crystal	case	theory	remark	result
gaseous ZnCl2	-	PBE0-D3(BJ)	-	electric dipole moment 0.00 D; E(HOMO) -9.17 eV; calculated ΔE_HOMO-LUMO 7.49 eV; E_ZPE 6.6 kJ/mol; standard entropy S° at 298 K 274 J/(mol K); harmonic ν̃ of the most intense IR band 519 cm^-1
gaseous [ZnCl(OMe)]2	-	PBE0-D3(BJ)	-	electric dipole moment 0.02 D; E(HOMO) -8.29 eV; calculated ΔE_HOMO-LUMO 6.87 eV; E_ZPE 228.8 kJ/mol; standard entropy S° at 298 K 488 J/(mol K); harmonic ν̃ of the most intense IR band 1113 cm^-1
gaseous PtH(CH3)2Cp	-	ωB97X-D3(BJ)	-	dipole moment μ 1.45 D
gaseous Al(NH2)3	-	PBE0-D3(BJ)	a structure keeps a stray imaginary mode	electric dipole moment 0.01 D; E(HOMO) -6.83 eV; calculated ΔE_HOMO-LUMO 6.29 eV; E_ZPE 199.8 kJ/mol; standard entropy S° at 298 K 329 J/(mol K); harmonic ν̃ of the most intense IR band 884 cm^-1
Ru–Au pair (neutral atoms, isolated)	lowest state found, a positive value means Au is the positive end of the dipole	scalar-relativistic r²SCAN	-	μ at 0.4 Å separation -0.22 D; μ at 0.45 Å separation -1.05 D; μ at 0.5 Å separation -3.39 D; μ at 0.6 Å separation -3.83 D; μ at 0.7 Å separation -1.66 D; μ at 0.8 Å separation -1.13 D
gaseous [Mg(NiPr2)2]2	-	PBE0-D3(BJ)	-	electric dipole moment 1.90 D; E(HOMO) -4.84 eV; calculated ΔE_HOMO-LUMO 4.53 eV; E_ZPE 2045.4 kJ/mol; standard entropy S° at 298 K 976 J/(mol K); harmonic ν̃ of the most intense IR band 3104 cm^-1
gaseous ZnMe(SMe)	name: (methanethiolato)(methyl)zinc	ωB97M-V without VV10//ωB97X-D3(BJ)	-	μ 1.72 D
Se–Kr pair (neutral atoms, isolated)	lowest state found, a positive value means Kr is the positive end of the dipole	scalar-relativistic r²SCAN	-	μ at 2.2 Å separation 3.24 D; μ at 2.4 Å separation 2.98 D; μ at 2.6 Å separation 1.47 D; μ at 2.8 Å separation 1.10 D; μ at 3 Å separation 0.78 D; μ at 3.25 Å separation 0.49 D
gaseous SiMe(OH)3	name: trihydroxy(methyl)silane	ωB97M-V without VV10//ωB97X-D3(BJ)	-	μ 1.40 D
gaseous MoCp2H2	-	PBE0-D3(BJ)	-	electric dipole moment 1.26 D; E(HOMO) -4.93 eV; calculated ΔE_HOMO-LUMO 4.60 eV; E_ZPE 487.4 kJ/mol; standard entropy S° at 298 K 386 J/(mol K); harmonic ν̃ of the most intense IR band 775 cm^-1
gaseous As(OEt)	name: ethoxoarsenic	ωB97M-V without VV10//ωB97X-D3(BJ)	-	μ 1.25 D
Sr–Lu pair (neutral atoms, isolated)	lowest state found, a positive value means Lu is the positive end of the dipole	scalar-relativistic r²SCAN	-	μ at 1.4 Å separation -0.79 D; μ at 1.5 Å separation -1.02 D; μ at 1.6 Å separation -1.25 D; μ at 1.8 Å separation -1.88 D; μ at 2 Å separation -3.02 D; μ at 2.2 Å separation -5.80 D
gaseous TaF	-	PBE0-D3(BJ)	spin-orbit coupling is treated only roughly	electric dipole moment 0.87 D; E(HOMO) -5.36 eV; calculated ΔE_HOMO-LUMO 2.83 eV; E_ZPE 4.4 kJ/mol; standard entropy S° at 298 K 239 J/(mol K); harmonic ν̃ of the most intense IR band 728 cm^-1
gaseous Ta(NH2NH)F4	-	ωB97X-D3(BJ)	-	dipole moment μ 6.50 D
gaseous Si(CH2Ph)(OMe)3	-	PBE0-D3(BJ)	-	electric dipole moment 1.13 D; E(HOMO) -6.76 eV; calculated ΔE_HOMO-LUMO 6.48 eV; E_ZPE 651.6 kJ/mol; standard entropy S° at 298 K 547 J/(mol K); harmonic ν̃ of the most intense IR band 1146 cm^-1
gaseous Mg(C7H17N)(C5H5)2 (C7H17N has SMILES CC(C)C(N)C(C)C)	from the crystal with space group C2/c, 4 formula units per primitive cell	rev-vdW-DF2	-	dipole moment μ 5.02 D; average Mg–C bond length 2.449 Å; average Mg–N bond length 2.127 Å
gaseous NbO(OMe)2	name: dimethoxooxoniobium	ωB97M-V without VV10//ωB97X-D3(BJ)	-	μ 2.48 D
Xe–Pb pair (neutral atoms, isolated)	lowest state found, a positive value means Pb is the positive end of the dipole	scalar-relativistic r²SCAN	-	μ at 0.9 Å separation 1.31 D; μ at 1 Å separation -1.19 D; μ at 1.1 Å separation -2.29 D; μ at 1.2 Å separation -2.88 D; μ at 1.3 Å separation -3.26 D; μ at 1.4 Å separation -3.54 D
gaseous PH2(iPr)	name: isopropylphosphine	ωB97M-V without VV10//ωB97X-D3(BJ)	-	μ 1.22 D
Be–Mg pair (neutral atoms, isolated)	lowest state found, a positive value means Mg is the positive end of the dipole	scalar-relativistic r²SCAN	-	μ at 0.05 Å separation -0.46 D; μ at 0.07 Å separation -0.88 D; μ at 0.1 Å separation -1.48 D; μ at 0.125 Å separation -1.88 D; μ at 0.15 Å separation -2.17 D; μ at 0.2 Å separation -2.47 D
gaseous TiMe4	-	PBE0-D3(BJ)	-	electric dipole moment 0.01 D; E(HOMO) -7.53 eV; calculated ΔE_HOMO-LUMO 6.23 eV; E_ZPE 356.3 kJ/mol; standard entropy S° at 298 K 414 J/(mol K); harmonic ν̃ of the most intense IR band 595 cm^-1
gaseous [In(NEtMe)]2	-	PBE0-D3(BJ)	-	electric dipole moment 0.00 D; E(HOMO) -4.91 eV; calculated ΔE_HOMO-LUMO 3.50 eV; E_ZPE 573.2 kJ/mol; standard entropy S° at 298 K 524 J/(mol K); harmonic ν̃ of the most intense IR band 2954 cm^-1
gaseous AlMe2(OiPr)	name: isopropoxodimethylaluminium (DMAI)	ωB97M-V without VV10//ωB97X-D3(BJ)	-	μ 0.92 D
gaseous MoO2Cl2(OMe2)	-	PBE0-D3(BJ)	-	electric dipole moment 4.38 D; E(HOMO) -8.73 eV; calculated ΔE_HOMO-LUMO 5.67 eV; E_ZPE 240.8 kJ/mol; standard entropy S° at 298 K 450 J/(mol K); harmonic ν̃ of the most intense IR band 1022 cm^-1
gaseous OsO3(NH2)(OH)	-	ωB97X-D3(BJ)	-	dipole moment μ 2.16 D
gaseous MeCpH	MeCpH: 1-methylcyclopentadiene	ωB97X-D3(BJ)	-	dipole moment μ 0.74 D
As–Cd pair (neutral atoms, isolated)	lowest state found, a positive value means Cd is the positive end of the dipole	scalar-relativistic r²SCAN	-	μ at 0.3 Å separation -1.49 D; μ at 0.35 Å separation -0.71 D; μ at 0.4 Å separation -2.05 D; μ at 0.45 Å separation 1.72 D; μ at 0.5 Å separation -2.21 D; μ at 0.6 Å separation -3.13 D
an isolated pair of neutral Ti and Pd atoms	lowest electronic state found, positive if the Pd end is positive	scalar-relativistic r²SCAN	-	μ at 0.6 Å separation -3.83 D; μ at 0.7 Å separation -2.75 D; μ at 0.8 Å separation -2.77 D; μ at 0.9 Å separation -3.20 D; μ at 1 Å separation -3.57 D; μ at 1.1 Å separation -3.55 D
gaseous [FeI2]2	-	PBE0-D3(BJ)	a ground state's spin is unsure	electric dipole moment 0.11 D; E(HOMO) -7.52 eV; calculated ΔE_HOMO-LUMO 4.23 eV; E_ZPE 9.1 kJ/mol; standard entropy S° at 298 K 479 J/(mol K); harmonic ν̃ of the most intense IR band 288 cm^-1
gaseous GaH(NMe2)2	-	PBE0-D3(BJ)	-	electric dipole moment 0.51 D; E(HOMO) -5.77 eV; calculated ΔE_HOMO-LUMO 5.46 eV; E_ZPE 448.6 kJ/mol; standard entropy S° at 298 K 423 J/(mol K); harmonic ν̃ of the most intense IR band 2969 cm^-1
gaseous GeH2(PH3)	name: dihydrido(phosphine)germanium	ωB97M-V without VV10//ωB97X-D3(BJ)	-	μ 3.43 D
W–Au pair (neutral atoms, isolated)	lowest state found, a positive value means Au is the positive end of the dipole	scalar-relativistic r²SCAN	-	μ at 1.6 Å separation -2.47 D; μ at 1.8 Å separation -1.26 D; μ at 2 Å separation -1.00 D; μ at 2.2 Å separation -1.16 D; μ at 2.4 Å separation -1.55 D